Simulation summary

Within HSE06, rutile F2Ni is found to have a unit cell dimension a of 4.678 Å and a c of 3.083 Å. In experiments on F2Ni (P42/mnm), a = 4.651, c = 3.084 Å (tetragonal).

CInZr2 MAX phase was studied in PBE, where its unit cell dimension a equals 3.366 Å and its c equals 15.104 Å. Measurements on it find a = 3.34, c = 14.91 Å (MAX phase).